Simulation summary

Within LDA, ordered InCl0.5I0.5 in No. 38 (+1.5% strain along [010], no Poisson relaxation) is found to have a mean electron effective mass of 0.26 m_e. Ba2ZrTiO6 in No. 123 ([100]–[001] shear strain: +2.4%) was studied in optB88-vdW (remark: doubtful), where its mean electron effective mass equals 0.71 m_e. Within PBE, La3LuO6 in No. 156 is found to have a mean electron effective mass of 1.71 m_e. rubidium cadmium bromide (RbCdBr3) in No. 186 was studied in LDA, where its mean electron effective mass equals 0.26 m_e. Within rVV10, HgGe2Br6 in P-3m1 is found to have a mean electron effective mass of 0.50 m_e. Zr3GeO8 in No. 38 (at the lattice parameters of Zr3HfO8) was studied in PBE, where its mean electron effective mass equals 0.68 m_e. Within PBE, AgAlTe2 in I-42d (+0.8% biaxial strain in the (001) plane) is found to have a mean electron effective mass of 0.10 m_e. Within r2SCAN, LiCO2 in No. 14 (remark: doubtful) is found to have a mean electron effective mass of 2.59 m_e. Within PBE+D3(BJ), AlB3N4 in No. 44 (remark: doubtful) is found to have a mean electron effective mass of 0.94 m_e. Mg6ZnO7 in No. 166 ((0001) in-plane biaxial strain of +2.4%) was studied in PBE, where its mean electron effective mass equals 0.39 m_e. ScMg2Se3F in No. 187 was studied in PBEsol, where its mean electron effective mass equals 0.66 m_e. Within PBE+D3(BJ), WMoS2Se2 in No. 187 is found to have a mean electron effective mass of 0.63 m_e.